First-principles data

HSE06 run on Ag5 Sr1 (space group F-43m), P = 2 GPa (remark: without LO-TO splitting) finished: highest phonon wavenumber at q = 0 (without LO–TO splitting) = 216 1/cm
rVV10 run on Si3CSn2 (space group Imm2) finished: computed E_gap = 0.00 eV
GFN1-xTB (tight binding) run on Mo2 Se6 W1 (space group Cm), P = 0.5 GPa (remark: doubtful: it relaxed to a cell whose proportions differ from the given one's by over 8%; without LO-TO splitting) finished: highest phonon wavenumber at q = 0 (without LO–TO splitting) = 302 1/cm
r²SCAN+SOC run on Hf1 Y4 Zn6 Zr1 (space group C2/m) finished: computed E_gap = 0.00 eV